[GGA-PBEsol] In3GaPSb3 in Amm2: average bond length from In to its 4 closest atoms = 2.750 angstrom
[GGA-PBE] In3Al2PAs4 in Cm: average bond length from In to its 4 closest atoms = 2.641 angstrom
[GGA-PBE] InGa2PAs2 in Imm2: average bond length from In to its 4 closest atoms = 2.617 angstrom
[GGA-PBEsol] YInGa2Al2N6 in P1: average bond length from In to its 4 closest atoms = 2.180 angstrom
[GGA-PBE] Al4In2As5P in Cm: average bond length from In to its 4 closest atoms = 2.639 angstrom, average bond length from Al to its 4 closest atoms = 2.473 angstrom
[GGA-PBEsol] AlIn4As3Sb2 in Cm: average bond length from In to its 4 closest atoms = 2.709 angstrom, average bond length from Al to its 4 closest atoms = 2.550 angstrom
[GGA-PBEsol] Ga2In2AsSb3 in Cm: average bond length from In to its 4 closest atoms = 2.750 angstrom
[GGA-PBEsol] InAlO3 in Cm: average bond length from In to its 4 closest atoms = 2.085 angstrom
[GGA-PBEsol] In2Al2P3As in Pm: average bond length from In to its 4 closest atoms = 2.531 angstrom
[r²SCAN] Al5In3P3As2Sb3 in Pm: average bond length from In to its 4 closest atoms = 2.660 angstrom, average bond length from Al to its 4 closest atoms = 2.526 angstrom
[GGA-PBEsol] InGa5As2P4 in P1: average bond length from In to its 4 closest atoms = 2.546 angstrom